amorphous phase of InGaZnO$_4$ (270 K/ps quench), O atom (bonded to 2 In and 2 Ga at 1.90 to 2.30 Å), melt-quench model no. 7, without defects / r2SCAN with semicore states (remark: such values missed their lab check; a learned potential made the glass) / C_Q (e²qQ/h) of ¹⁷O: 1.30 MHz
amorphous In-Ga-Zn-O (In:Ga:Zn = 5:1:6), O atom (neighbours Zn at 1.96 Å (which has 4 O), Ga at 1.99 Å (3 O), Zn at 2.00 Å (4 O), Zn at 2.09 Å (4 O); 3.05 Å from the defect) at an O vacancy (charge 0; the missing O was bonded to 1 In, 1 Ga and 1 Zn; nearest metals Ga at 1.5 Å, Zn at 1.7 Å, In at 2.4 Å, Zn at 3.2 Å and In at 3.7 Å) / HSE06 on r2SCAN geometries (remark: such values missed their lab check; a learned potential made the glass) / C_Q (e²qQ/h) of ¹⁷O: -2.18 MHz / quadrupolar asymmetry: 0.64
amorphous Ga-Zn oxide (Ga:Zn = 1:2), O atom (bonded to 4 Zn at 1.95 to 1.99 Å), defect-free, quenched sample 2 / LAK on r2SCAN geometries (remark: such values missed their lab check; a learned potential made the glass) / C_Q (e²qQ/h) of ¹⁷O: 1.67 MHz
amorphous indium gallium oxide with an atomic In:Ga ratio of 3:1, O atom (neighbours In at 2.10 Å (which has 5 O), In at 2.16 Å (5 O), In at 2.22 Å (6 O); 3.62 Å from the defect) at an O vacancy holding one H (charge -1; as H on metal; the missing O was bonded to 3 In and 1 Ga; nearest metals In at 2.0 Å, Ga at 2.1 Å, In at 2.5 Å, In at 3.3 Å and In at 3.6 Å) / LAK on r2SCAN geometries (remark: such values missed their lab check; a learned potential made the glass; it may ionize in a larger cell; metals trap two of the electrons, and in HSE06 such forms are almost never as stable as charge +1; includes a lasting rearrangement of the glass) / C_Q (e²qQ/h) of ¹⁷O: 2.78 MHz / quadrupolar asymmetry: 0.71
amorphous indium gallium oxide with an atomic In:Ga ratio of 1:2, O atom (bonded to 2 In and 1 Ga; 3.11 Å from the defect) at an O vacancy (charge 0; the missing O was bonded to 1 In and 2 Ga; nearest metals Ga at 1.4 Å, Ga at 2.0 Å, In at 2.1 Å, Ga at 3.4 Å and Ga at 3.4 Å) / r2SCAN (remark: such values missed their lab check; a learned potential made the glass) / C_Q (e²qQ/h) of ¹⁷O: 5.36 MHz / quadrupolar asymmetry: 0.45
amorphous In-Ga-Zn-O (In:Ga:Zn = 10:1:1), O atom (bonded to 4 In; 2.98 Å from the defect) at an O vacancy (charge +2; the missing O was bonded to 3 In and 1 Zn; nearest metals Zn at 2.1 Å, In at 2.2 Å, In at 2.3 Å, In at 2.3 Å and Ga at 3.4 Å) / r2SCAN (remark: such values missed their lab check; a learned potential made the glass) / C_Q (e²qQ/h) of ¹⁷O: -1.91 MHz / quadrupolar asymmetry: 0.17
amorphous In-Ga-Zn-O (In:Ga:Zn = 4:1:1), O atom (bonded to 4 In; 2.74 Å from the defect) at an O vacancy holding one H (charge -1; as H on metal; the missing O was bonded to 4 In; nearest metals In at 1.8 Å, In at 2.0 Å, In at 2.6 Å, In at 2.8 Å and In at 3.4 Å) / HSE06 on r2SCAN geometries (remark: such values missed their lab check; a learned potential made the glass; it may ionize in a larger cell; metals trap two of the electrons, and in HSE06 such forms are almost never as stable as charge +1) / C_Q (e²qQ/h) of ¹⁷O: -3.65 MHz
amorphous gallium zinc oxide with an atomic Ga:Zn ratio of 1:5, O atom (bonded to 4 Zn; 3.91 Å from the defect) at interstitial H (charge +1; as a hydroxyl; nearest metals Zn at 2.4 Å, Zn at 2.5 Å, Zn at 2.5 Å, Zn at 2.6 Å and Zn at 2.6 Å) / r2SCAN (remark: such values missed their lab check; a learned potential made the glass) / C_Q (e²qQ/h) of ¹⁷O: -2.56 MHz / quadrupolar asymmetry: 0.65